Simulation summary

CsLiFeCl4 (space group P-1) | r²SCAN+U+rVV10 | effective electron mass in the a direction 7.8 m_e
Sr6ZrO8 (space group Fm-3m) | r²SCAN shifted to the HSE06 gap | n∞ 1.81 | optical permittivity ε_opt 3.29 | refractive index n (λ = 589 nm) 1.85 | Abbe number Vd 37 | absorption threshold for vertical transitions at α = 1 μm⁻¹ 5.33 eV | calculated onset energy in excess of the band gap Eg 0.03 eV